Computed values

* aminated monoclinic HfO<sub>2</sub>(001) surface with 3.8 NH<sub>2</sub> and 3.8 OH groups per nm² (all in bridging sites), reaction O-H* + Ru(tmm)(CO)3 → O-Ru(CO)3(tmm·H)* (Ru(tmm)(CO)3 = tricarbonyl(trimethylenemethane)ruthenium), in-plane cell area 1.06 nm²: rev-vdW-DF2//r2SCAN+rVV10 (remark: r2SCAN+rVV10 missed its lab check on barriers; a lower path may exist; crowded by its periodic images; the slab has a lower form) transition-state energy (relative to the separated reactants) 2.06 eV